near-interfacial V_O in an amorphous Al2O3/SiO2 bilayer, both layers amorphous, 5.2 angstroms inside the Al2O3 (amorphous) from interface 1 by HSE (remark: one site in one model; a metastable level; includes a wider rearrangement of the stack; this method missed its lab check) -> ε(+1/0) − E_VBM, a-Al2O3 3.84 eV